When interstitial H near the interface of amorphous HfO2 on amorphous In3GaZn2O8 (3.0 Å into the amorphous In3GaZn2O8 from interface 1, bonded to 1 O at charge +1, bonded to 1 Ga + 1 In at charge -1) is calculated with TASK (remark: one site in one model; shallow levels aren't counted), the stable defect charge from VBM to CBM of amorphous In3GaZn2O8 is 1 e.

When an O vacancy decorated with H and F near the interface of amorphous Al2O3 on amorphous In3GaZn2O8 (at a depth of 0.4 Å in amorphous Al2O3 from interface 1) is calculated with HSE06 hybrid DFT (remark: one site in one model; shallow levels aren't counted), the stable defect charge from VBM to CBM of amorphous In3GaZn2O8 is 2 e.